{"formula": "Ta6O", "sg": "C2/m", "case": "-3% (001) biaxial strain", "xc": "MACE-MPA-0 (machine-learned potential)", "E_strain [meV per atom]": 35.92, "mean in-plane normal stress in the tension-positive convention [GPa]": -12.19}
{"formula": "ordered Hf0.5Zr0.5N", "sg": "Pmma", "xc": "PBEsol", "theoretical density [g/cc]": 10.67, "average nearest-neighbor distance [Å]": 2.263}
{"formula": "SnSi2", "sg": "I4/mmm", "xc": "PBE", "theoretical density [g/cc]": 4.903, "average nearest-neighbor distance [Å]": 2.681, "unit-cell parameter a [Å]": 3.378, "unit-cell edge length c [Å]": 10.38, "shortest distance between tin and a neighbouring atom [Å]": 2.999}
{"formula": "SnCd2SiO6", "sg": "R3", "xc": "MACE-MPA-0 (machine-learned potential)", "B_0 [GPa]": 137}
{"formula": "TiNbPb2O6", "sg": "P4/mmm", "case": "+2% uniaxial strain parallel to [110]", "xc": "PBE", "magnetization M [μ_B/atom]": 0.00}
{"formula": "SnO", "sg": "Pmn21", "xc": "MACE-MPA-0 (machine-learned potential)", "remark": "doubtful: it includes the strain energy of another functional's geometry", "energy relative to the Cmce phase [meV per atom]": -43.41}
{"formula": "ordered Zr0.5Ti0.5O2", "sg": "C2", "xc": "PBEsol", "theoretical density [g/cc]": 2.154, "average nearest-neighbor distance [Å]": 1.865, "unit-cell parameter a [Å]": 10.35, "cell length b [Å]": 5.976, "unit-cell edge length c [Å]": 10.12, "β angle of the conventional unit cell [degrees]": 90.04, "experiment": "Zr0.5Ti0.5O2 (orthorhombic, Pbcn): density = 5.15 g/cm³ (theoretical density from unit cell)"}
{"formula": "Sr2SnGeF8", "sg": "P4mm", "xc": "rVV10", "cell volume per atom [Å³/atom]": 15.4}
{"formula": "wurtzite ZnS", "sg": "P63mc", "case": "-2.4% (0001) biaxial strain", "xc": "PET-OMat-S (machine-learned potential)", "E_strain [meV per atom]": 10.90, "mean in-plane normal stress in the tension-positive convention [GPa]": -3.703}
{"formula": "Ga3InSe3S", "sg": "P3m1", "case": "+1.5% uniaxial strain parallel to [1-100]", "xc": "PET-MAD-S 1.6+D3(BJ) (machine-learned potential)", "remark": "without LO-TO splitting", "top zone-centre optical mode [cm⁻¹]": 311}
{"formula": "Sn4S2SeTe", "sg": "Pm", "case": "-1.5% (001) biaxial strain", "xc": "rev-vdW-DF2", "maximum first-shell bond length around selenium [Å]": 2.850, "strain perpendicular to the (001) plane [%]": 0.647}
{"formula": "CdFeCs2C6N6", "sg": "Fm-3m", "xc": "MACE-MPA-0 (machine-learned potential)", "cell volume per atom [Å³/atom]": 19.6}
{"formula": "Co12WNbTa2", "sg": "I4/mmm", "case": "+0.8% (001) biaxial strain", "xc": "PBEsol", "cell volume per atom [Å³/atom]": 11.6}
{"formula": "Ti2Si3C5", "sg": "R3m", "case": "+1.6% uniaxial strain parallel to [1-100]", "xc": "PBEsol", "cell volume per atom [Å³/atom]": 11.4}
{"formula": "RbFeCl3", "sg": "P63/mmc", "case": "-1% biaxial strain in the (0001) plane", "xc": "r²SCAN", "strain perpendicular to the (0001) plane [%]": 0.396}
{"formula": "Cu4KO3", "sg": "P4/mmm", "xc": "MACE-MPA-0 (machine-learned potential)", "cell volume per atom [Å³/atom]": 13.9}
{"formula": "Ti2SrPbO6", "sg": "P4/mmm", "case": "at a pressure of 20 GPa", "xc": "GW (G0W0 from PBE)", "calculated VBM–CBM gap [eV]": 3.08, "experiment": "Pb0.5Sr0.5TiO3 (alloy): optical gap = 3.55 eV (film)"}
{"formula": "TiSiC2", "sg": "P3m1", "xc": "PET-OMat-S (machine-learned potential)", "VRH shear modulus G [GPa]": 82.20, "Young's modulus (Voigt–Reuss–Hill average) [GPa]": 213.2, "C11 [GPa]": 319.4, "C12 [GPa]": 101.2, "C13 [GPa]": 100.4, "C33 [GPa]": 330.7}
{"formula": "cubic SnCsBr3", "sg": "Pm-3m", "case": "+0.5% (110) biaxial strain", "xc": "PET-OMAD-S (machine-learned potential)", "E_strain [meV per atom]": 0.200, "mean in-plane normal stress in the tension-positive convention [GPa]": 0.169}
{"formula": "AlTiY2O6", "sg": "P4/mmm", "xc": "SevenNet-l3i5 (machine-learned potential)", "B_0 [GPa]": 204}
{"formula": "Au2LiKS2", "sg": "Amm2", "case": "-0.8% (001) biaxial strain", "xc": "r2SCAN+D3(BJ)-ATM", "calculated min. direct gap [eV]": 2.406}
{"formula": "CuFeLi2O4", "sg": "I-4m2", "case": "-0.5% uniaxial strain parallel to [001]", "xc": "PBEsol", "average DOS within approximately ±0.2 eV of the Fermi level [states/eV per atom]": 0.559, "DOS spin polarization near E_F [%]": -25.49, "largest local magnetic moment (spin contribution) [μ_B]": 2.793, "E_strain [meV per atom]": 0.064, "uniaxial stress (+ tensile, − compressive) [GPa]": -0.514}
{"formula": "Mn8LiO13", "sg": "R-3", "xc": "PBE+U", "cell volume per atom [Å³/atom]": 11.4}
{"formula": "Hf2SrCaO6", "sg": "P4/mmm", "case": "at a pressure of 5 GPa", "xc": "PBEsol", "calculated VBM–CBM gap [eV]": 3.77}